At the r²SCAN-D4//ωB97X-D3(BJ) level, the gas-phase ligand exchange Ir(acac)(cod) + AlI3 → Ir(cod)I + Al(acac)I2 (acac: acetylacetonate, cod: 1,5-cyclooctadiene) (remark: not checked against measurements) shows a reaction enthalpy at 298 K of -93.8 kJ/mol. According to RPBE, Cl diffusion along the coincidence interface of Cu(111) with Ta-terminated rock-salt TaN(111) (matched at 13:9 surface cells, rotated by 13.9°, TaN strained by -2.3% and -2.3%) (remark: the same calculation in r2SCAN missed its lab check; an idealized interface) has a segregation energy from its most stable site in bulk Cu (negative if bound) of -0.73 eV. At the r²SCAN level, a substitutional Ir impurity at the Ga site in zinc-blende gallium arsenide (F-43m) (net spin 1 μB at charge +1 and 2 μB at charge 0) (remark: the spin is unsure; from an extrapolated curve; such barriers missed their lab check, and real ones can be far lower) shows a classical capture barrier from the configuration-coordinate curves (electron capture at charge +1) of 0.35 eV and a classical capture barrier from the configuration-coordinate curves (hole capture at charge 0) of 0.24 eV. According to r²SCAN+rVV10//rev-vdW-DF2, the reaction Ti(N(CH3)2)2Cl2* → Ti(CH3NCH2)(N(CH3)2)Cl2* + H* on Si-terminated C54-TiSi2(111) precovered with 7.3 CH3 per nm² (1.36 nm² cell) (remark: the same calculation in rev-vdW-DF2 missed its lab check on clean surfaces' barriers; the layer has a lower arrangement that the search missed; the surface itself rearranges; counts from the reactant's rearranged layer; may include a further rebuilding of the surface) has an energy of the transition state relative to the gas-phase reactant of 1.18 eV. At the PBEsol on rescaled r²SCAN geometries level, the Cu-S pair (Cu on Mo's site and S on Mo's site) in Mo (Im-3m) (108-site supercell, 2.36 Å apart, on lattice sites 2.73 Å apart, sharing no host neighbours) (remark: the same calculation in r2SCAN missed its lab check on indium's pairs in Cu and Ag; may not be converged with the k-mesh) shows a binding energy (positive if they attract) of -0.057 eV. According to HSE, Pt on S's site in free-standing monolayer 1T-SnS2 (remark: such sites, shapes and spins missed their lab check) has a net spin moment (charge 0) of 0.0 μB, a distance from the Pt atom to its nearest neighbour, Sn (charge 0) of 2.60 Å, a Bader charge of the Pt atom (charge 0) of -0.65 e, a net spin moment (charge -1) of 1 μB, a distance from the Pt atom to its nearest neighbour, S (charge -1) of 2.42 Å and a Bader charge of the Pt atom (charge -1) of -0.44 e. According to HISS + one-dimensional multiphonon theory with HSE06 coupling, a pair made of substitutional As and substitutional C in diamond-cubic germanium (Fd-3m) (net spin 0 μB at charge +1 and 1 μB at charge 0) (remark: a lower electronic state was found; the pair isn't bound at some charges; one vibration describes it poorly; other routes probably dominate; such values missed their lab check badly, and real capture can be far faster) has a direct multiphonon capture cross-section at 300 K (hole capture at charge 0) of 1.1e-20 cm². According to RPBE on rescaled r²SCAN geometries, an unsupported nanowire of diameter 0.45 nm with its axis along [100], made of ditantalum silicide (I4/mcm) (6 atoms per repeat, as Ta4Si2, 300 K, current along the wire) (remark: not checked against measurements) has a ballistic conductance of 2.49 G₀, a ballistic conductance per cross-sectional area of 1.21 ×10¹⁵ S/m², a ratio to the bulk's ballistic conductance per area of 3.03 and a ratio to the bulk's conductivity (at the same constant relaxation time) of 3.75. At the RPBE//r²SCAN+rVV10 level, the reaction O-Ge(OEt)3* + NH3 → O-Ge(NH2)(OEt)2* + EtOH (co-reactant's ligand exchange; following O-H* + Ge(OEt)4 → O-Ge(OEt)3* + EtOH; the grafted Ge is bonded to one O of the surface) on α-cristobalite SiO2(101) with 4.9 single silanols per nm² (1.63 nm² cell) (remark: not checked against measurements) shows an adsorption energy before reaction (negative if bound) of -0.41 eV, a reaction energy (from the separated reactants to the separated products) of 0.14 eV, a reaction energy (from the separated reactants to the separated products, at the best site found) of -0.11 eV, a reaction energy (from the separated reactants to the adsorbed products, before desorption) of 0.00 eV and a desorption energy of the gaseous product of 0.14 eV. According to DD-r²SCAN, a substitutional In impurity at the Al site in alpha-aluminum oxide (net spin 1 μB at charge -1 and 0 μB at charge -2) (remark: one charge is never the lowest (negative U); such barriers missed their lab check, and real ones can be far lower) has a classical capture barrier from the configuration-coordinate curves (electron capture at charge -1) of 0.00 eV and a Marcus capture barrier (electron capture at charge -1) of 0.00 eV. At the r²SCAN+rVV10 level, wurtzite-structure GaN containing 16.7 at.% magnesium and 16.7 at.% titanium relative to total cations ((0001) film at +2% biaxial strain, one quasi-random Ga32Mg8Ti8N48 cell) (remark: not checked against measurements) shows an electromechanical coupling kt² of 8.5 %. According to rev-vdW-DF2, the band of the antisymmetric Ti-Cl stretch of Cl bonded to Rh and Ti (one mode per cell) at the reacting site after the step TiCl4 → TiCl3* + Cl* on adsorbate-free Rh(111) (1.0 nm² cell) (remark: the product may have lower forms) has a mean length of the stretching bonds of 2.315 Å. At the PBEsol ΔSCF on r²SCAN+rVV10 geometries level, an N atom (bonded to 3 H, and to Hf of the surface; donating an H bond to O) of intact adsorbed NH3 on bare (001) surface of monoclinic HfO2 (coverage 0.95 per nm²) (remark: its lab check passed, but had no case like this; the surface is metastable, as it has a lower form) shows a core-level N 1s binding energy (from the vacuum level of the adsorbate-free surface, calibrated to one measured line) of 405.93 eV. At the HSE level, a three-coordinated Si dangling-bond site (neighbours: two Si, one O) near the interface of Al-doped HfO2/SiO2 on a Si(001) substrate (0.4 Å into the Si from interface 4, the lower (001) face of Si against SiO2, total charge 0, reaction: Si• + H2 → Si-H + H) (remark: one path at one site in one model; the released atom ends up bonded, not free; an end point may not be fully relaxed; the path dips below its start; the reactants have a lower arrangement; this method missed its lab check) shows a forward barrier of 0.77 eV and a reaction energy (final less initial state) of -0.17 eV. At the ωB97M-V//ωB97X-D3(BJ) level, the gas-phase silylation Ir(hfac)(CO)2 + SiH4 → Ir(SiH3)(CO)2 + Hhfac (Hhfac: hexafluoroacetylacetone (enol), hfac: hexafluoroacetylacetonate) (remark: not checked against measurements) shows a transition-state enthalpy at 298 K (relative to the separated reactants, singlet path, step 1 of 2) of 49.1 kJ/mol. At the ωB97M-V/C-PCM//B3LYP-D4 level, the breaking of the zinc–oxygen bond by aqueous HF2⁻ in the Zn(OH)(H2O)2–OIn(OH)2(H2O) cluster model of indium, gallium, zinc or tin oxide (for example IGZO or ITO) (3 further explicit waters, etchant at 1 mol/L, an alternative to the lowest path found, a path on which the metal first binds the new group) (remark: this method missed its lab check; the metal has fewer neighbors than in many solids, so may react far more easily than its film; the metal may hold too few waters; ωB97M-V's barriers on metals are below measured ones; forms with a further bridge, which can be much lower, were left out) shows a Gibbs energy barrier at 25 °C (largest rise from the reactants or any minimum reached first) of 33.0 kJ/mol.